First-principles data

We ran PET-MAD-S 1.6 (machine-learned potential) on CsRbPbBrI₃ in Imm2 (remark: doubtful: the cell and its end members may not have kept one structure) and found that its energy relative to the composition-weighted average of Cs₂PbBrI₃ and Rb₂PbBrI₃ in their Immm forms is 0.411 meV per atom.